DFT (r2SCAN) gives CuYbSb (space group P6$_{3}$/mmc, hexagonal) (no spin) a density of 8.89 g/cm³, a cohesive energy of 3.60 eV/atom and a states at Fermi level of 0.253 per eV per atom.